GaAl5P5As (P3m1), -3.6% biaxial strain in the (0001) plane, other dimensions held
functional: vdW-DF3-opt1
computed minimum vertical band gap: 2.011 eV

Pb3SnS3Se (R3m)
functional: HSE06
computed minimum vertical band gap: 0.548 eV